First-principles data

DFT-HSE06 predicts that the PtMo<sub>2</sub>C(10-10) surface [P-3m1, #164] (10.0 Å thick) (remark: doubtful: it includes the strain energy of another functional's geometry) has an E<sub>surf</sub> of 2.20 J m-2.
r2SCAN+rVV10 predicts that the HCdOF(100) surface [Pmn2<sub>1</sub>, #31] (12.1 Å thick) has an E<sub>surf</sub> of 0.89 J m-2.
AM05 gives the BiMnCsCl<sub>6</sub>(11-20) surface [P312, #149] (3.4 Å thick) (remark: doubtful: it includes the strain energy of another functional's geometry) an E<sub>surf</sub> of 0.15 J m-2.
DFT-HSE06 predicts that the Zr<sub>5</sub>Te<sub>4</sub>(101) surface [I4/m, #87] (3.6 Å thick) (remark: doubtful: it includes the strain energy of another functional's geometry) has an E<sub>surf</sub> of 1.09 J m-2.
DFT-PBEsol gives the ordered CdS<sub>0.2</sub>Se<sub>0.4</sub>Te<sub>0.4</sub>(010) surface [Cm, #8] (4.4 Å thick) an E<sub>surf</sub> of 0.26 J m-2.
DFT-r2SCAN gives the Pd<sub>2</sub>Nb(110) surface [I4/mmm, #139] (9.4 Å thick) an E<sub>surf</sub> of 1.86 J m-2.
SevenNet-l3i5 (machine-learned potential) predicts that the Ni<sub>2</sub>TiLaGe<sub>2</sub>(11-20) surface [P-3m1, #164] (4.1 Å thick) has an E<sub>surf</sub> of 1.13 J m-2.
vdW-DF3-opt2 gives the (0001) surface of YGa3 [R-3m] (9.2 Å film) (remark: doubtful: it includes the strain energy of another functional's geometry) an E<sub>surf</sub> of 1.18 J m-2.
DFT-HSE06 predicts that the Mo<sub>6</sub>W<sub>3</sub>V<sub>2</sub>Nb(010) surface [Cmmm, #65] (14.0 Å thick) (remark: doubtful: it includes the strain energy of another functional's geometry) has an E<sub>surf</sub> of 3.89 J m-2.
MS1 predicts that the Sn<sub>4</sub>CdTe<sub>5</sub>(100) surface [I4/m, #87] (4.9 Å thick) (remark: doubtful: it includes the strain energy of another functional's geometry) has an E<sub>surf</sub> of 0.27 J m-2.
PET-OMAD-S (machine-learned potential) predicts that the CuRbCs<sub>4</sub>Sb<sub>2</sub>(11-20) surface [R-3m, #166] (12.7 Å thick) has an E<sub>surf</sub> of 0.17 J m-2.
DFT-HSE06 predicts that the (111) surface of Ti3In [Pm-3m] (9.5 Å film) (remark: doubtful: it includes the strain energy of another functional's geometry) has an E<sub>surf</sub> of 1.77 J m-2.
vdW-DF3-opt1 gives the SnMgSb<sub>2</sub>(110) surface [I-42d, #122] (9.2 Å thick) (remark: doubtful: it includes the strain energy of another functional's geometry) an E<sub>surf</sub> of 0.57 J m-2.
HSEsol+SOC predicts that the Ir<sub>2</sub>Ti<sub>2</sub>Ca(100) surface [I4/mmm, #139] (4.2 Å thick) (remark: doubtful: it includes the strain energy of another functional's geometry) has an E<sub>surf</sub> of 1.75 J m-2.
LAK predicts that the (11-20) surface of InBiTe2 [R-3m] (9.0 Å film) (remark: doubtful: it includes the strain energy of another functional's geometry) has an E<sub>surf</sub> of 0.17 J m-2.
DFT-PBEsol gives the WFr<sub>2</sub>OCl<sub>5</sub>(100) surface [I4mm, #107] (14.3 Å thick) (remark: doubtful: the cell isn't fully relaxed) an E<sub>surf</sub> of 0.09 J m-2.
mBEEF predicts that the pyrite-type rhodium dioxide(110) surface (5.1 Å thick) (remark: doubtful: it includes the strain energy of another functional's geometry) has an E<sub>surf</sub> of 1.66 J m-2.
optB88-vdW predicts that the Bi<sub>3</sub>In<sub>2</sub>Ca<sub>2</sub>(100) surface [C2/m, #12] (8.1 Å thick) (remark: doubtful: it includes the strain energy of another functional's geometry) has an E<sub>surf</sub> of 0.53 J m-2.
HSE12s predicts that the Nb<sub>4</sub>TiC<sub>4</sub>(001) surface [I4/m, #87] (4.4 Å thick) (remark: doubtful: it includes the strain energy of another functional's geometry) has an E<sub>surf</sub> of 2.06 J m-2.
DFT-HSE06 gives the CrNa<sub>3</sub>O<sub>4</sub>(100) surface [I-42m, #121] (10.0 Å thick) (remark: doubtful: it includes the strain energy of another functional's geometry) an E<sub>surf</sub> of 0.69 J m-2.
DFT-PBEsol predicts that the InBNP(010) surface [Cm, #8] (4.5 Å thick) (remark: doubtful: the cells may differ in a second way, such as a distortion that only some of them made, so their differences needn't come from the stated change) has an E<sub>surf</sub> of 0.44 J m-2.
HISS predicts that the AlFe<sub>5</sub>Mn<sub>2</sub>(100) surface [I4/mmm, #139] (9.7 Å thick) (remark: doubtful: it includes the strain energy of another functional's geometry) has an E<sub>surf</sub> of 0.40 J m-2.
DFT-HSE06 predicts that the NiLa<sub>3</sub>Si<sub>3</sub>(010) surface [Imm2, #44] (10.8 Å thick) (remark: doubtful: it includes the strain energy of another functional's geometry) has an E<sub>surf</sub> of 1.43 J m-2.
revTPSS gives the (11-20) surface of FrCrSe2 [R3m] (3.9 Å film) (remark: doubtful: it includes the strain energy of another functional's geometry) an E<sub>surf</sub> of 0.17 J m-2.